DFT results

AlGe (Cmc2_1, orthorhombic) by r2SCAN => unscreened plasma energy of free electrons 5.40 eV, least unscreened plasma energy over polarisations 1.55 eV, lowest plasmon 15.18 eV, sunlight absorbed by an opaque piece 47 %, daylight through a 10 nm film 35 %, width of hyperbolic range 1.51 eV
Np2H2SeS (P-3m1, trigonal) by r2SCAN => nearest neighbours (Np–H) 2.28 Å, nearest neighbours (Np–S) 2.93 Å, nearest neighbours (H–Se) 3.04 Å